MnAsSe4 [P-1]; r²SCAN+rVV10; unit-cell parameter a: 3.585 angstrom; b-axis lattice constant: 6.274 angstrom; lattice parameter c: 6.281 angstrom; density: 5.537 g cm⁻³; nearest-neighbor distance averaged over all atoms: 2.489 angstrom; mean bond length at the Se site for 3-fold coordination: 2.534 angstrom
Nb3W2Mo [P4mm], neutral V_{W} defect (14-fold site), 24-atom cell; DFT-PBEsol; density of states N(E) averaged over approximately EF ± 0.4 eV: 0.820 states/eV per atom
LiScPdSn [F-43m]; DFT-PBEsol; bulk modulus B0: 102 GPa
SnAt2 [P6_3mc], nanosheet, 2 layers; DFT-HSE06; ionisation energy: 5.7 eV
WMoS3Se [P2/m], nanosheet, 2 layers; TM; ionisation energy: 5.7 eV
InTaO4 [I41md], neutral O vacancy (next to 2 In and 1 Ta), 24-atom cell; DFT-r2SCAN; optical absorption threshold at 10 per micron: 2.616 eV; spectral reflectance at 589 nm: 18.25 %; optical constant n at 589 nm: 2.491; optical constant k at λ = 589 nm: 0.000; optical constant n at 193 nm: 2.035; optical constant k at λ = 193 nm: 1.465
half-Heusler NbCoGe(110) surface, 18.0 Å film; HISS; ionisation energy: 4.5 eV
CrGe [P6/mmm], (10-10) surface, 18.6 Å film; HISS; density of states N(E) averaged over approximately EF ± 0.2 eV: 0.351 states/eV per atom
Cd5S2Se3(100) surface [Imm2], 6.3 Å film; BEEF-vdW; calculated band-gap energy: 1.6 eV
Ba2Ag2Cu2Se3S [Cm]; MACE-MPA-0 (machine-learned potential); mean atomic volume: 25 A^3/atom
palmierite-type Ba3Nb2O8 [R-3m], Br substituting for O (2-fold site), 1 in 16; DFT-HSE06; calculated maximum gap around the Fermi energy: 4.508 eV; calculated energy gap between occupied and unoccupied states: 0.846 eV; net spin magnetic moment per cell: 1 Bohr magnetons; largest local spin magnetic moment μ_spin: 0.665 Bohr magnetons
InSnSb [R3m], Cd_{In} defect (site 1 of 2), 1 in 8; DFT-PBEsol; substitutional energy: 0.1 eV
KNa2LaCl6 [R3], Mg_{Na} defect (site 1 of 2), 1 in 6; PET-OMat-S (machine-learned potential); substitutional energy: 1.4 eV
Ru4Al5Ge [Cmmm]; DFT-PBEsol; E_form: -0.6 eV per atom
Y2Au3Al4Sn [P-4m2], neutral Al-on-Y antisite, 40-atom cell; DFT-r2SCAN; mean outward NN displacement Δr around the defect: -0.001 angstrom; maximum change in position of a host atom: 0.111 angstrom
Ta4FeP [P4/mcc]; r²SCAN+SOC; density of states N(E) averaged over approximately EF ± 0.4 eV: 0.726 states/eV per atom